We ran r²SCAN on beta-Li3N (species: Li, start: crystal) and found that its reaction energy for loss of lithium as a solid is 0.49 eV per Li atom and its mass fraction released as Li in the first step is 39.9 %.